DFT results

clean Au(111), band of the rock of CH3 bonded to N (the highest in wavenumber of 4 such; one mode per cell) at the reacting site after the step SiMe3(NMe2) → SiMe3* + NMe2*, lateral cell size 1.2 nm² by rev-vdW-DF2 (remark: not checked against measurements; the real surface's full reconstruction is left out; the product may have lower forms) -> out-of-plane IR intensity per cell 0.1 km/mol
hafnon (HfSiO4), defect pair of substitutional P on the Si site and a Si-on-Hf antisite, lowest-energy configuration for each charge state by DD-r2SCAN (remark: not checked against measurements) -> defect relaxation volume in charge state -1 at EF = E_VBM 7.3 Å³, relaxation volume for q = -1, EF at the CBM 3.4 Å³, dE_f/dε_∥ ((001) biaxial strain, tension positive, charge state -1, EF = E_VBM) -173 meV/%, minimum ∂E_form/∂ε over orientations, uniaxial tension along [100] with lateral relaxation, charge state -1, Fermi level at Ev -86 meV/%, max ∂E_form/∂ε for [100] uniaxial stress, tension positive, maximum taken over orientations, charge state q = -1, εF = VBM -77 meV/%
Ti2CN (space group I41/amd), Zr migration by the vacancy mechanism, an ordered alloy, on Ti's site, paired with a vacancy of Ti by RPBE on r2SCAN geometries (remark: the same calculation in r2SCAN missed its lab check; diffusion in real samples may be far faster) -> diffusion activation energy at the equilibrium vacancy concentration, bulk Ti reference 9.43 eV
amorphous In-Zn oxide (In:Zn = 5:1), O atom (bonded to 4 In; 3.99 Å from the defect) at interstitial H (charge +1; as a hydroxyl; nearest metals In at 2.6 Å, In at 2.7 Å, In at 2.7 Å, In at 2.8 Å and In at 2.8 Å) by LAK on r2SCAN geometries (remark: such values missed their lab check; a learned potential made the glass) -> nuclear quadrupole coupling constant C_Q of ¹⁷O 4.23 MHz